Calculated properties

According to PW6B95-D3(BJ)//ωB97X-D3(BJ), the vapor-phase ligand metathesis of HfH2(CH3O)2 with SiH4 giving HfH3(CH3O) and SiH3OCH3 (remark: not checked against measurements; the saddle lies below the separated products) has a ΔH‡(298 K) relative to separated reactants on the singlet surface of 53.3 kJ/mol.
At the PBE0-D3(BJ)//ωB97X-D3(BJ) level, the gas-phase ligand exchange WOF4 + SiH(CH3)3 → WH(O)F3 + SiF(CH3)3 (remark: not checked against measurements) shows a ΔH‡(298 K) relative to separated reactants on the singlet surface of 54.7 kJ/mol.
According to r2SCAN-D4//ωB97X-D3(BJ), the gas-phase proton-transfer ligand exchange between VOCl3 and CH3CH(CH3)OH forming VO(CH3CH(CH3)O)Cl2 + HCl (remark: the same calculation in ωB97M-V missed its lab check on activation energies) has a ΔH‡(298 K) relative to separated reactants on the singlet surface of 12.8 kJ/mol.
According to PW6B95-D3(BJ)//ωB97X-D3(BJ), the gas-phase abstraction reaction between Ir(Me-amd)(CO)2 and chlorine atoms producing Ir(CH3NC(CH2)NCH3)(CO)2 plus HCl (Me-amd: N,N'-dimethylacetamidinate) (remark: the same calculation in ωB97M-V missed its lab check on activation energies; the saddle lies below the separated products) has an activation enthalpy at 298 K relative to the separated reactants on the doublet surface of -35.2 kJ/mol.
According to PW6B95-D3(BJ)//ωB97X-D3(BJ), the gas-phase reaction InCl3 + PH3 → In(PH2)Cl2 + HCl (remark: the same calculation in ωB97M-V missed its lab check on activation energies) has a ΔH‡(298 K) relative to separated reactants on the singlet surface of 53.5 kJ/mol.
At the PBE0-D3(BJ)//ωB97X-D3(BJ) level, the gas-phase reaction GeH4 + PH3 → GeH3PH2 + H2 (remark: the same calculation in ωB97M-V missed its lab check on activation energies) shows a ΔH‡(298 K) relative to separated reactants on the singlet surface of 226.8 kJ/mol.
At the CCSD(T)//ωB97X-D3(BJ) level, the gas-phase reaction SiH2ClOCH3 + CH3OH → SiH2(OCH3)2 + HCl (remark: the same calculation in ωB97M-V missed its lab check on activation energies; part of the path wasn't followed, so the barrier may be higher) shows a ΔH‡(298 K) relative to separated reactants on the singlet surface of 47.3 kJ/mol.
According to CCSD(T)//ωB97X-D3(BJ), the gas-phase reaction SiHCl(OH)2 + H2O → SiH(OH)3 + HCl (remark: the same calculation in ωB97M-V missed its lab check on activation energies) has a ΔH‡(298 K) relative to separated reactants on the singlet surface of 61.7 kJ/mol.